First-principles data

| formula | symmetry | case | functional | result |
|---|---|---|---|---|
| CdZn4S3Te2 | R3m, no. 160 | at 2 GPa | HSE06 hybrid DFT | V/N 24 Å^3/atom |
| Au5Li | P4/mmm, no. 123 | - | MACE-MPA-0 (machine-learned potential) | lowest Γ-point phonon frequency excluding acoustic modes (imaginary reported as negative) 32.14 cm-1 |